DFT results

At the optB86b-vdW on r2SCAN geometries level, Fe on C's site in WC (space group P-6m2) (rich limits set by the pure elements or spontaneous vacancies, ignoring other compounds) (remark: not checked against measurements) shows a Fe impurity formation energy in the W-rich limit, referenced to bulk Fe of 5.81 eV and a Fe impurity formation energy in the C-rich limit, referenced to bulk Fe of 6.30 eV.